DFT results

formula	system	functional	remark	result
Ti(N(CH3)2)3Cp adsorbed on Si-terminated C54-TiSi2(111) precovered with 2.8 (Cp) per nm²	A = 1.82 nm²	r²SCAN+rVV10//rev-vdW-DF2	the same calculation in rev-vdW-DF2 missed its lab check on clean surfaces; it binds differently on the clean surface	shift in adsorption energy vs. the clean surface (positive if weaker) 0.59 eV
the reaction Al(CH3CH(CH2)CH3)I* → AlI* + CH3CH(CH2)CH3* on Al/Cu-terminated θ-CuAl2(101)	-	rev-vdW-DF2	this method puts whole depositions too far uphill	reaction energy with each species adsorbed separately 0.16 eV